SiO2-covered Si3N4, N dangling bond (backed by two Si) with Se in place of the N (charge 0; 5.6 Å into the amorphous Si3N4 from the interface; nearest its centre are Se at 0.0 Å, Si at 2.2 Å and Si at 2.2 Å) in a stack; PBEsol on HSE06 geometries (remark: atoms' shifts narrowly missed their lab check; one small model of the interface); initial-state N 1s core-level binding-energy shift from the defect, 3-atom mean at 3.2 Å from the defect's centre, sort ranked 3rd highest in value of 3 there: 0.01 eV; defect-induced ΔEB(N 1s) (initial state, one atom 3.2 Å from the defect center, 2nd highest of 3 distinct values there): 0.14 eV; initial-state N 1s BE shift due to the defect for the atom with the highest of 3 distinct values 3.2 Å from its center: 0.26 eV; defect-induced initial-state ΔEB(Si 2p) for one atom at a distance of 3.4 Å from the defect center: 0.10 eV; defect-induced initial-state ΔEB(Si 2p) for one atom at a distance of 3.5 Å from the defect center: -0.12 eV; defect-induced initial-state ΔEB(N 1s) for one atom at a distance of 3.5 Å from the defect center: 0.05 eV
Si3N4/GaN (polar faces), interstitial H (charge -1; 1.0 Å into the amorphous Si3N4 from the interface at the N face (000-1) of GaN; nearest its centre are H at 0.0 Å, Si at 1.5 Å and H at 2.2 Å) in a stack; PBEsol on HSE06 geometries (remark: atoms' shifts narrowly missed their lab check; one small model of the interface); defect-induced initial-state ΔEB(N 1s) for one atom at a distance of 2.8 Å from the defect center: -0.31 eV; defect-induced initial-state ΔEB(Si 2p) for one atom at a distance of 3.0 Å from the defect center: -0.68 eV; initial-state ΔBE(N 1s) due to the defect (single atom, lower ΔBE of 2 site types 3.0 Å from defect center): -0.44 eV; initial-state N 1s core-level shift (CLS) in binding energy due to the defect for a single atom at 3.0 Å from its centre (higher in value of 2 inequivalent sites there): -0.35 eV; defect-induced initial-state ΔEB(Ga 2p) for one atom at a distance of 3.0 Å from the defect center: -0.51 eV; defect-induced initial-state ΔEB(N 1s) for one atom at a distance of 3.1 Å from the defect center: -0.34 eV